DFT results

| Crystal | Symmetry | Functional | Smallest direct energy gap from single-shot GW with r²SCAN orbitals and eigenvalues [eV] | ΔE$_{g}$ (direct minus fundamental, G0W0 from r²SCAN) [eV] |
|---|---|---|---|---|
| Sr4Sb2O9 | P321 | G0W0@r2SCAN | 5.68 | 0.03 |